Simulation summary

Q: What does r2SCAN meta-GGA give for an O vacancy with added N near the interface of amorphous Al2O3 on amorphous In3GaZn2O8 (0.4 Å into the amorphous Al2O3 from interface 2) (remark: one site in one model; a metastable level in HSE06; the same calculation in HSE06 missed its lab check)?
A: The defect level (0/-1) above EV of a-In3GaZn2O8 is 0.57 eV.

Q: What does HSE06 hybrid DFT give for near-interfacial H_i defect in an a-HfO2/a-In3GaZn2O8 stack (6.3 Å into the amorphous In3GaZn2O8 from interface 1, bonded to 1 O at charge +1, bonded to 2 In at charge -1) (remark: one site in one model; a metastable level; its depth differs with its charge; this method missed its lab check)?
A: The defect level (0/-1) above EV of a-In3GaZn2O8 is 1.24 eV, the E_CBM(a-In3GaZn2O8) − ε(0/-1) is 1.02 eV, the defect level (0/-1) above EV of a-HfO2 is 1.41 eV and the E_CBM(a-HfO2) − ε(0/-1) is 4.15 eV.